{"formula": "HoTl", "sg": "Pm-3m", "xc": "r2SCAN", "remark": "4f levels left out", "computed band gap [eV]": 0.00}